Calculated properties

| formula | symmetry | system | theory | remark | result |
|---|---|---|---|---|---|
| substitutional hydrogen on an oxygen site, H_O, in amorphous aluminum tin zinc oxide (Al:Sn:Zn = 1:2:4) | - | charge 0, with H bonded to Al at 1.65 Å, Zn at 1.85 Å, and 2.59 Å from the nearest O | DFT-r2SCAN | a learned potential made the glass | net Bader charge of H -0.70 e |
| beta-Ga$_2$O$_3$ | C2/m | (Ti$_\text{Ga}$ + O$_\text{i}$) complex, charge 0, spin 1/2, on the Ga site with 6 O at a mean 2.00 Å, about C1 symmetry, nucleus: O with 3 Ga at 1.84 to 1.93 Å, 2.24 Å from the atom with the most spin | DFT-HSE06 | this charge is never the stable one | ¹⁷O A$_{iso}$ -31.8 MHz; electron–nuclear dipolar coupling constant T for ¹⁷O (A∥ = A$_{iso}$ + 2T) -16.3 MHz; nuclear quadrupole coupling constant of ¹⁷O 5.21 MHz; asymmetry parameter η 0.34; atomic spin population (Voronoi partitioning) 0.089 electrons; N$_s$↑ − N$_s$↓ in the atom's PAW sphere 0.004 electrons |
| migration of the H atom deeper into ZrSi$_2$ at its Si-terminated (021) surface | - | axes c < a < b, the most weakly bound atom of an adsorbed layer of 9.8 H atoms/nm² (6 per cell), with the others left on the surface, from its most stable site on the surface to that up to 2.58 Å deep, no tunneling | RPBE + harmonic transition-state theory on rescaled rev-vdW-DF2 geometries and vibrations | not checked against measurements | log10 of the rate coefficient in 1/s at 200 °C 0.9; log10 of the rate coefficient in 1/s at 300 °C 3.0; log10 of the rate coefficient in 1/s at 400 °C 4.5 |
| aqueous-phase scission of the titanium–oxygen bond in Ti(OH)$_3$-OTi(OH)$_3$ (a molecular model for TiO$_2$) by the F⁻ ion | - | 3 further explicit waters, etchant at 1 mol/L, a path on which the metal first binds the new group | PBE0-D3(BJ)/SMD//B3LYP-D4 | this method missed its lab check; includes the metal's uptake of water; the metal may hold too few waters; forms with a further bridge, which can be much lower, were left out | Gibbs free energy change ΔG on going from the separated reactants to the second TS (Ti–O scission) at 25 °C 49.2 kJ/mol; ΔG of the product complex vs. separated reactants (25 °C) 17.6 kJ/mol |